DFT results

Calculations on Ti4RuFe3 (space group I4/mmm) (at 8 GPa) with r2SCAN (remark: doubtful: the average over energy may be far from the value at the Fermi level itself, and can even change the other way) yield a N(E) within ~0.4 eV of EF of 0.296 states/eV per atom.

Calculations on MnTe (space group P42/mnm) with PBEsol+DMFT (remark: not the ground state) yield a long-time d-shell moment in the paramagnet (maximum over sites) of 4.818 μ_B and a largest unscreened (instantaneous) d-shell local moment of 4.836 μ_B.